Simulation summary

| crystal | symmetry | case | method | remark | result |
|---|---|---|---|---|---|
| the reaction Si2H6* → SiH3SiH2* + H* on Ru(0001) precovered with 5.9 Cl per nm² | - | 1.02 nm² cell | r2SCAN+rVV10//rev-vdW-DF2 | the same calculation in rev-vdW-DF2 missed its lab check on clean surfaces' barriers; an adsorbate has partly split | reverse activation barrier from the separately adsorbed products 0.72 eV |
| gas-phase reaction of CuI with HN(CH3)2 giving Cu(N(CH3)2) and HI | - | - | collision-limit rate theory on CCSD(T)//ωB97X-D3(BJ) | the same calculation in ωB97M-V missed its lab check on rates; no saddle was found, and the real rate may be far lower; the pair may be trapped as a complex | log10 of an upper bound on the rate constant in cm³ molecule⁻¹ s⁻¹ (100 °C, high-pressure limit) -35.1; log10 of an upper bound on the rate constant in cm³ molecule⁻¹ s⁻¹ (200 °C, high-pressure limit) -29.6; log10 of an upper bound on the rate constant in cm³ molecule⁻¹ s⁻¹ (300 °C, high-pressure limit) -26.1; log10 of an upper bound on the rate constant in cm³ molecule⁻¹ s⁻¹ (400 °C, high-pressure limit) -23.6 |
| Ni(iPr-amd)2 adsorbed on Ni/Si-terminated NiSi(111) precovered with 3.9 CH3 per nm² | - | 1.54 nm² cell, iPr-amd: N,N'-diisopropylacetamidinate | optB88-vdW//rev-vdW-DF2 | the same calculation in rev-vdW-DF2 missed its lab check on clean surfaces; an adsorbed state may be short-lived; it binds differently on the clean surface | change in adsorption energy from the clean surface (positive if weaker) 2.28 eV |
| 1st TS for Zr-O cleavage with HF2⁻(aq) as the etching species and the Zr(OH)3-OZr(OH)3 cluster standing in for ZrO2 | - | 4 further explicit waters, etchant at 1 mol/L, a path on which the metal first binds the new group; at this point: Zr-F forms | ωB97M-V/SMD//B3LYP-D4 | - | Zr-O Wiberg bond order (bond to the leaving group) 0.47; intrinsic atomic orbital charge on the central Zr 1.73 e; intrinsic atomic orbital charge on the leaving O -0.83 e; Zr-F Wiberg bond order (forming bond) 0.16 |
| intermediate of the gas-phase ligand exchange CoCp2 + Al(CH3)3 → Co(CH3)Cp + Al(CH3)2Cp | - | doublet, with both the old and the new bonds | ωB97X-D3(BJ) | - | Al-C distance (bond that the reaction forms) 2.14 Å; Al-C Mayer bond order (bond that the reaction forms) 0.76 |
| Ag(111) + 10.4 N/nm² (adsorbed on the bare surface) | - | reaction N(g) → N(surface), surface area of 0.86 nm² per cell | RPBE//r2SCAN+rVV10 | r2SCAN+rVV10 missed its lab check; a rebuilt layer, which a real surface needn't reach | mean reaction energy (from zero up to this coverage) -2.04 eV |
| monoclinic HfO2 | P21/c | interstitial Rh, charge 0, spin 1/2, about C1 symmetry, nucleus: Hf with 7 O at 2.04 to 2.35 Å, 2.9 Å from the atom with the most spin | PBEsol on HSE06 geometries | this charge is never the stable one | net spin on the atom (in its Voronoi cell) -0.005 electrons |
| monoclinic Ga2O3 | - | Zn substitutional on Ga complexed with H at an interstitial site (Zn_Ga–H_i), Ga sublattice position coordinated by 4 O atoms, mean separation 1.84 Å, total spin magnetization 1 μB (charge state +1), 0 μB (charge state 0) | DD-r2SCAN | such values missed their lab check | emission width at 0 K (electron capture at charge +1) 0.60 eV |